{"compound": "BrCl3I2Pb3", "space_group": "R3", "method": "r²SCAN+rVV10", "ρ [g/cc]": 5.558, "average nearest-neighbor distance [Å]": 2.984, "a-axis lattice constant [Å]": 7.669, "unit-cell parameter c [Å]": 18.68, "average bond length from I to its 3 closest atoms [Å]": 3.220, "average bond length from Br to its 3 closest atoms [Å]": 3.047}
{"compound": "TaNbRh4Al6", "space_group": "I4/mmm", "method": "PET-OMat-S (machine-learned potential)", "volume [A^3/atom]": 14.6}
{"compound": "Li4Sr3SnPbN6", "space_group": "Cm", "system": "on the lattice of Li4Sr3SnGeN6", "method": "PBEsol", "remark": "without LO-TO splitting", "highest phonon wavenumber at q = 0 (without LO–TO splitting) [cm-1]": 772}
{"compound": "Cu2LaNi3", "space_group": "P6/mmm", "system": "biaxially strained by +1.2% in the (0001) plane", "method": "PET-OMat-S (machine-learned potential)", "lowest optical phonon frequency at Γ (imaginary shown as negative) [cm-1]": 51.63}
{"compound": "ordered PbS0.25Se0.5Te0.25", "space_group": "Cmmm", "method": "HISS", "calculated lowest direct band-gap energy E_dir [eV]": 0.808}
{"compound": "NbTiVW", "space_group": "F-43m", "system": "biaxially strained by -1.5% in the (001) plane", "method": "PBEsol+SOC", "density of states within about 0.2 eV of the Fermi energy [states/eV per atom]": 1.643, "Fermi velocity averaged over the Fermi surface [10⁵ m/s]": 3.782}
{"compound": "CaO4Y2", "space_group": "Cmcm", "method": "vdW-DF-cx", "remark": "doubtful: it includes the strain energy of another functional's geometry", "ΔHf [eV atom⁻¹]": -3.61}
{"compound": "AgCo3Ni2", "space_group": "P4/mmm", "method": "r2SCAN", "ΔHf [eV atom⁻¹]": 0.17}
{"compound": "Na3As-type trisodium phosphide", "experiment": "a = 4.99, c = 8.815 Å (Na3As type), density = 1.74 g/cm³ (Na3As type, 298 K)", "method": "HSE06", "a-axis lattice constant [Å]": 4.926, "unit-cell parameter c [Å]": 8.774, "ρ [g/cc]": 1.800, "average nearest-neighbor distance [Å]": 2.871}
{"compound": "Cd2S4Se3Zn5", "space_group": "R3m", "method": "Stillinger-Weber (force field)", "remark": "without LO-TO splitting", "highest phonon wavenumber at q = 0 (without LO–TO splitting) [cm-1]": 450}
{"compound": "Lu2MoO6", "space_group": "I-42m", "method": "HSE06+BSE", "remark": "doubtful", "lowest direct exciton binding energy [eV]": 1.351, "lowest bright exciton energy [eV]": 4.423, "index of refraction n at a wavelength of 589 nm accounting for electron-hole attraction": 2.119}
{"compound": "Ge8SiSn3", "space_group": "P3m1", "system": "shear strain of +6.75% between the [11-20] and [0001] directions", "method": "r2SCAN", "lowest optical phonon frequency at Γ (imaginary shown as negative) [cm-1]": 34.05}